DFT results

Co3PdNi (No. 63) / EAM (force field) / shear modulus (Hill average): 54.43 GPa / Young's modulus (Hill average): 147.5 GPa / Poisson's ratio (Hill average): 0.355 / longitudinal speed of sound in a polycrystal: 5.055 km/s / transverse speed of sound in a polycrystal: 2.397 km/s / elastic Debye temperature: 350.8 K
Y2Sc3InN6 (P4mm), Cd substituting for In, 1 in 4 / HSE06 (remark: doubtful: it includes the strain energy of another functional's geometry) / substitution energy: 1.80 eV